r²SCAN+rVV10 predicts that Rb3AcSc2Te6 [C2/m, no. 12] has an E_hull of 29 meV/atom, a cohesive energy of 4.02 eV atom⁻¹, a ρ_calc of 5.03 g/cc and a formation enthalpy with spin-orbit coupling of -1.534 eV atom⁻¹.